Simulation summary

formula; space group; functional; result
Ti6YS13Cl; R3; HSE06+D3; "density ρ 3.13 g/cm^3; energy above the convex hull of competing phases 122 meV/atom"
Hg7Ti10N6; P2/m; r²SCAN; "density ρ 9.51 g/cm^3; energy above the convex hull of competing phases 32 meV/atom; cohesive energy E_c 4.53 eV per atom; N(E_F) 0.47 per eV per atom"
Nb4GdSe8; P63/mmc; r²SCAN; "density ρ 6.27 g/cm^3; energy above the convex hull of competing phases -10 meV/atom; cohesive energy E_c 5.11 eV per atom; N(E_F) 0.24 per eV per atom"
Mg3Te2Se; Cmc21; r2SCAN+rVV10; "density ρ 3.67 g/cm^3; energy above the convex hull of competing phases 12 meV/atom; cohesive energy E_c 3.35 eV per atom"
BeHf4Zr2Cl12; P-1; r2SCAN+rVV10; "density ρ 5.12 g/cm^3; energy above the convex hull of competing phases -32 meV/atom; cohesive energy E_c 4.95 eV per atom"
ordered Ta0.5Nb0.5CuAl; Amm2; r²SCAN; "density ρ 8.72 g/cm^3; energy above the convex hull of competing phases 37 meV/atom; cohesive energy E_c 5.21 eV per atom; N(E_F) 0.45 per eV per atom"
Ni2Cu; Pmmn; r²SCAN; "density ρ 9.27 g/cm^3; energy above the convex hull of competing phases 32 meV/atom; cohesive energy E_c 4.37 eV per atom; N(E_F) 0.75 per eV per atom"
Mo3Na2Se4; P-1; r²SCAN; "density ρ 5.75 g/cm^3; energy above the convex hull of competing phases -5 meV/atom; cohesive energy E_c 4.10 eV per atom"